orthorhombic Cu3 Rb2 S4 [Fmmm, #69]
functional: r²SCAN
density of states within about 0.2 eV of the Fermi level: 0.863 states/eV per atom

tetragonal O6 Sn1 Sr2 Ti1 [P4/mmm, #123], at a pressure of 9 GPa
functional: PET-OMAD-S (machine-learned potential)
volume: 12 Å³/atom